Computed values

## TlAlO2 in R32
r2SCAN meta-GGA results
shortest Al–O distance: 1.76 Å
shortest Tl–O distance: 2.74 Å

## Hf1 Mn2 Ti1 in P4/mmm, No. 123
r2SCAN meta-GGA results
bulk modulus: 77 GPa